h-boron nitride, (V<sub>B</sub> + O<sub>N</sub>) complex, at the measured lattice, charge -1, spin 1/2, about C2v symmetry, nucleus: B with 3 N at 1.39 to 1.47 Å, 1.39 Å from the atom with the most spin, mean of 2 alike | DD-PBE0 on HSE06 geometries | isotropic ¹¹B hyperfine coupling a: -8.65 MHz | axial ¹¹B hyperfine coupling b (A∥ = a + 2b): 3.33 MHz | quadrupole coupling eQVzz/h of ¹¹B: 3.62 MHz | net spin on the atom (in its Voronoi cell): -0.005 electrons